Calculated properties

- InGa4N5 in No. 44, carbon-on-nitrogen substitution (next to 2 Ga and 2 In), 1 of 15 replaced: PBEsol substitutional energy 3.33 eV
- beta-TeO3, indium-on-tellurium substitution, 1 of 8 replaced: rev-vdW-DF2 (remark: doubtful: it includes the strain energy of another functional's geometry) substitutional energy 3.38 eV